With HSE06, we obtain for RbLiSO4 (space group F-43m) a calculated band gap of 6.75 eV.